{"formula": "SrAu2SiSSe3", "sg": "P1", "case": "on the lattice of SrAg2SiSSe3", "xc": "HSE", "calculated energy gap [eV]": 0.53}